We ran r²SCAN+D3(BJ)-ATM on tetragonal Pd$_{6}$CuGa (space group #123) and found that its density of states within about 0.4 eV of the Fermi level is 0.832 states/eV per atom.

When a Mg$_{Ca}$ center in monoclinic ordered Ba$_{0.5}$Ca$_{0.5}$AgZn (space group #12) (1 of 4 replaced) is calculated with HSE12s, the density of states within about 0.4 eV of the Fermi level is 0.525 states/eV per atom.

We ran BEEF-vdW on a Se$_{Ir}$ center in rutile-type iridium(IV) oxide (dopant: Se, 12.5%) and found that its density of states within about 0.4 eV of the Fermi level is 0.510 states/eV per atom.

We ran r²SCAN on a neutral Ti-on-Sr antisite in Sr4TaTi3O12 (space group Im-3m) (40-atom cell) and found that its density of states within about 0.4 eV of the Fermi level is 0.337 states/eV per atom.